Within DFT (r2SCAN), GaF3 (R-3c) is found to have a mn* parallel to the (001) plane of 0.54 m_0 and a conduction-band effective mass along c of 0.47 m_0.

Y3Ag4AsS8 (R-3m) was studied in DFT (r2SCAN), where its mn* parallel to the (001) plane equals 0.24 m_0 and its conduction-band effective mass along c equals 0.37 m_0.

orthorhombic CoLa₂O₄ was studied in r2SCAN+U, where its conduction-band effective mass along c equals 0.78 m_0, its electron effective mass along the a axis equals 1.2 m_0 and its electron mass parallel to the b-axis equals 3.1 m_0.

Within DFT (r2SCAN), monoclinic TiYO₃F (#12) is found to have an electron mass parallel to the b-axis of 1.8 m_0.

Within DFT (r2SCAN), tetragonal barium calcium titanium oxide Ba₄CaTi₅O₁₅ (#123) is found to have a mn* parallel to the (001) plane of 0.69 m_0 and a conduction-band effective mass along c of 0.90 m_0.

Within r2SCAN+rVV10, tetragonal UH₄I₅ (#79) is found to have a mn* parallel to the (001) plane of 20 m_0 and a conduction-band effective mass along c of 1.9 m_0.

trigonal sodium barium chromium chloride NaBaCrCl₆ (#149) was studied in r2SCAN+U+rVV10, where its mn* parallel to the (001) plane equals 16 m_0 and its conduction-band effective mass along c equals 8.2 m_0.

Within r2SCAN+rVV10, trigonal rubidium scandium plutonium bromide RbScPuBr₆ (#163) is found to have a mn* parallel to the (001) plane of 10 m_0 and a conduction-band effective mass along c of 48 m_0.

K5BiO5 (C2) was studied in DFT (r2SCAN), where its conduction-band effective mass at 13° from the normal to the (001) plane equals 0.50 m_0, its effective mass of electrons at an angle of 13° to the crystallographic a axis equals 0.60 m_0 and its electron mass parallel to the b-axis equals 0.61 m_0.

Within r2SCAN+rVV10, monoclinic Tl₅At₂F₃ (#12) is found to have an electron effective mass at 11° from [101̄] of 0.45 m_0, a conduction-band effective mass at 24° from the normal to the (001) plane of 0.53 m_0 and an electron mass parallel to the b-axis of 1.7 m_0.

Within r2SCAN+U+rVV10, monoclinic rubidium potassium iron iodide RbKFe₂I₈ (#12) is found to have an electron mass parallel to the b-axis of 12 m_0, an effective mass of electrons at an angle of 14° to the crystallographic a axis of 34 m_0 and a conduction-band effective mass at 14° from the normal to the (001) plane of 49 m_0.

Cs3NdSb2O6 (P-3m1) was studied in DFT (r2SCAN), where its mn* parallel to the (001) plane equals 1.1 m_0 and its conduction-band effective mass along c equals 10 m_0.

monoclinic potassium gallium selenide K₃GaSe₃ (#14) was studied in r2SCAN+rVV10, where its effective electron mass at 9° to the c direction equals 0.30 m_0, its electron mass parallel to the b-axis equals 0.31 m_0 and its effective mass of conduction electrons along a direction inclined 9° to the reciprocal lattice vector a* equals 0.32 m_0.

triclinic rubidium cobalt iron bromide RbCoFe₂Br₈ (#1) was studied in r2SCAN+U+rVV10, where its effective mass of electrons in the [11̄0] direction equals 2.7 m_0 and its effective mass of electrons in the [110] direction equals 18 m_0.

orthorhombic potassium nickel antimonide K₂NiSb₂ (#63) was studied in r2SCAN+rVV10, where its electron effective mass along the a axis equals 0.074 m_0, its conduction-band effective mass along c equals 0.88 m_0 and its electron mass parallel to the b-axis equals 25 m_0.

Within r2SCAN+U, orthorhombic potassium titanium fluoride K₂TiF₅ (#62) is found to have an electron mass parallel to the b-axis of 8.0 m_0.

Within DFT (r2SCAN), YAlTeO6 (P-31c) is found to have a mn* parallel to the (001) plane of 0.56 m_0 and a conduction-band effective mass along c of 0.80 m_0.

monoclinic Zn₃AsBr₃ (#6) was studied in r2SCAN+rVV10, where its electron mass parallel to the b-axis equals 0.21 m_0, its electron effective mass at 16° from [101] equals 0.23 m_0 and its electron effective mass at 18° from [101̄] equals 0.24 m_0.

Within DFT (r2SCAN), BaCoN (Pnma) is found to have an electron mass parallel to the b-axis of 0.22 m_0, an electron effective mass along the a axis of 0.53 m_0 and a conduction-band effective mass along c of 0.57 m_0.

dittmarite-type NH₄MnPO₄·H₂O was studied in r2SCAN+U+rVV10, where its electron effective mass along the a axis equals 0.46 m_0, its electron mass parallel to the b-axis equals 0.48 m_0 and its conduction-band effective mass along c equals 0.49 m_0.

Within r2SCAN+rVV10, tetragonal PbTl₂I₂Cl₂ (#139) is found to have a mn* parallel to the (001) plane of 0.36 m_0 and a conduction-band effective mass along c of 4.3 m_0.

Within r2SCAN+U+rVV10, trigonal cesium lithium vanadium chloride CsLiVCl₆ (#149) is found to have a mn* parallel to the (001) plane of 16 m_0 and a conduction-band effective mass along c of 21 m_0.

BaSb (P-6m2) was studied in r2SCAN+rVV10, where its mn* parallel to the (001) plane equals 1.2 m_0 and its conduction-band effective mass along c equals 0.052 m_0.

Within r2SCAN+U+rVV10, tetragonal lithium cobalt iodide Li₂CoI₄ (#121) is found to have a mn* parallel to the (001) plane of 26 m_0 and a conduction-band effective mass along c of 18 m_0.

rhombohedral lanthanum titanium oxide LaTiO₃ (#167) was studied in r2SCAN+U, where its mn* parallel to the (001) plane equals 1.6 m_0 and its conduction-band effective mass along c equals 1.5 m_0.

Rb2NaTiF6 (Immm) was studied in r2SCAN+U, where its electron effective mass along the a axis equals 16 m_0 and its electron mass parallel to the b-axis equals 27 m_0.

Within r2SCAN+rVV10, monoclinic rubidium barium uranium telluride Rb₂BaUTe₄ (#10) is found to have an electron mass parallel to the b-axis of 2.1 m_0 and an effective electron mass at 5° to the c direction of 22 m_0.

Within DFT (r2SCAN), triclinic Sr₂AtO₆H (#1) is found to have an effective electron mass at 11° to the c direction of 0.75 m_0, an electron effective mass at 24° from [110] of 0.82 m_0 and an electron effective mass at 15° from [11̄1] of 1.0 m_0.

Within DFT (r2SCAN), orthorhombic erbium hafnium sulfide Er₂HfS₅ (#62) is found to have an electron mass parallel to the b-axis of 0.48 m_0, a conduction-band effective mass along c of 0.87 m_0 and an electron effective mass along the a axis of 1.3 m_0.

monoclinic zinc tantalum oxide Zn₂Ta₂O₇ (#12) was studied in DFT (r2SCAN), where its conduction-band effective mass at 32° from the normal to the (001) plane equals 0.89 m_0, its effective mass of electrons at an angle of 32° to the crystallographic a axis equals 1.2 m_0 and its electron mass parallel to the b-axis equals 3.3 m_0.

monoclinic thallium cadmium vanadium chloride TlCdVCl₆ (#15) was studied in r2SCAN+U+rVV10, where its effective mass of conduction electrons along a direction inclined 23° to the reciprocal lattice vector a* equals 4.6 m_0 and its electron effective mass at 3° from [101̄] equals 11 m_0.

Within r2SCAN+rVV10, monoclinic silver magnesium bromide Ag₂Mg₃Br₈ (#12) is found to have an electron mass parallel to the b-axis of 0.27 m_0, an effective electron mass at 9° to the c direction of 0.34 m_0 and an effective mass of conduction electrons along a direction inclined 9° to the reciprocal lattice vector a* of 0.45 m_0.